Simulation summary

amorphous SiO2 with 4.1 OH per nm², methoxo(methyl)bis(methylcyclopentadienyl)hafnium adsorbed on a full inhibitor layer of (dimethylamino)trimethylsilane (bound by SiMe3(NMe2) + H* → SiC3H9* + C2H7N; 2.8 per nm²), 1.45 nm² cell; HSE06-D3(BJ)//r2SCAN+rVV10 (remark: not checked against measurements; one patch of a glass that a learned potential made; the slab has a lower form); E_ads of the molecule (negative = bound) -0.78 eV